When a C atom (in C7H6O; bonded to H and 2 C; one of 5 alike) of reacted benzaldehyde (inserted into a surface Si-O bond) on OH-terminated amorphous SiO₂ (4.1 OH nm⁻²) (coverage 0.69 × 10¹⁴ cm⁻²) is calculated with r2SCAN on r2SCAN+rVV10 geometries (remark: one small patch, and a learned potential made the glass; the surface is metastable, as it has a lower form; other products may be lower), the Bader charge of C (ground state) is 0.04 e, the Bader charge of C (with the core hole, counting its charge) is -1.22 e, the adsorbate's gain of Bader electrons with the core hole (which overstates the charge transfer) is 0.11 and the range of the initial-state C 1s shifts over the like atoms (highest less lowest) is 0.13 eV.

We ran RPBE on r2SCAN geometries on Ruᵢ migration in Ti₂AlC [P6₃/mmc, #194] (remark: not checked against measurements) and found that its migration barrier (within the (001) plane) is 0.55 eV, its upper bound on the migration barrier (in all three dimensions) is 6.96 eV and its solution energy at the highest saddle (against bulk Ru) is 1.16 eV.

We ran LAK on r2SCAN geometries on a Zn atom (bonded to 4 O; 3.19 Å from the defect) at interstitial H (charge +1; as a hydroxyl; nearest metals Ga at 2.3 Å, In at 2.5 Å, In at 2.8 Å, In at 3.1 Å and Zn at 3.2 Å) in amorphous InGaZnO4 (cooled at 3 K/ps) (remark: such values missed their lab check; a learned potential made the glass) and found that its quadrupole coupling C_Q of ⁶⁷Zn is -31.0 MHz.

We ran BEEF-vdW on rescaled rev-vdW-DF2 geometries on a single P dopant replacing a host atom 4.6 Å under the Mo(100) surface (remark: the same calculation in rev-vdW-DF2 missed its lab check on pure metals) and found that its substitution energy (P taken from gaseous PH3 minus 3/2 H2, Mo returned to solid Mo) is 0.32 eV.

When the gas-phase dissociative electron attachment e⁻ + IrCp(PH3) → IrCp⁻ + PH3 is calculated with r2SCAN-D4//ωB97X-D3(BJ) (remark: not checked against measurements), the thermochemical threshold energy at 0 K is 1.31 eV.

When aqueous-phase Ge–H bond breaking induced by HF₂⁻ in the Ge(SiH₃)₃–H cluster representing SiGe (1 M etchant, +3 explicit H2O, direct reaction, no adduct formed) is calculated with B3LYP-D4/C-PCM (remark: this method missed its lab check; ωB97M-V's barriers for Ge and SiGe are far above those from measured etch rates), the Gibbs energy rise at 25 °C (between the two points that set ωB97M-V's barrier) is 141.6 kJ/mol.

We ran r2SCAN-D4//ωB97X-D3(BJ) on dissociative ionization of gaseous FeOF₂ into FeF₂ + O⁺ + 2 e⁻ by electron impact (remark: not checked against measurements; the double hybrid and the other functionals disagree) and found that its thermochemical threshold energy at 0 K is 16.89 eV.

We ran r2SCAN on an O vacancy decorated with H and F near the interface of amorphous Al₂O₃ on amorphous InGaZnO₄ (depth in a-InGaZnO₄ = 0.7 Å, relative to interface 2) (remark: one site in one model; not checked against measurements) and found that its binding energy (positive if bound) relative to a free H atom and a free F atom (charge 0 before and after) is 8.22 eV.

When the reaction B2H6 → B2H5* + H* (opening one of the surface's Si-Si bonds) on silicon (100) surface, 2×1 dimer reconstruction, with one chlorine atom on each dimer atom (1.18 nm² slab cell, gas phase at 10 Pa) is calculated with transition-state theory on ωB97M-V//r2SCAN+rVV10 (remark: r2SCAN+rVV10 missed its lab check on sticking probabilities; with estimated vibrations), the log10 of the rate constant of the reaction from the adsorbed state in s⁻¹ (250 °C) is -14.1.

When tantalum nitride(0001) [P6̄m2, #187] (WC-type structure, 17.3 Å slab, with a stepped cut in a cell of 2.94 × 5.09 Å, for the outermost N atom) is calculated with r2SCAN (remark: r2SCAN probably overstates the clean faces' magnetism), the Bader charge is -1.37 e and the shortest N-Ta distance is 1.94 Å.

We ran PBE0-D3(BJ) on the gas-phase reaction WCl6 + H2 → WHCl5 + HCl (remark: not checked against measurements) and found that its activation enthalpy at 298 K (one step, from separated reactants) is 120.1 kJ/mol and its activation entropy at 298 K and 1 bar (one step, from separated reactants) is -105 J/(mol K).

When the gas-phase dissociative electron attachment e⁻ + GaMe(NMe2)2 → Ga(NMe2)2⁻ + CH3 is calculated with r2SCAN-D4//ωB97X-D3(BJ) (remark: not checked against measurements), the thermochemical threshold energy at 0 K is 1.42 eV.